HSE06 on r2SCAN geometries predicts that a Ga atom (bonded to 4 O; 3.75 Å from the defect) at interstitial H (charge +1; as a hydroxyl; nearest metals In at 2.6 Å, Zn at 2.7 Å, In at 2.8 Å, Zn at 2.9 Å and In at 3.0 Å) in non-crystalline In–Ga–Zn oxide with [In]:[Ga]:[Zn] = 1:2:1 (remark: such values missed their lab check; a learned potential made the glass) has a ⁷¹Ga C_Q of 20.1 MHz.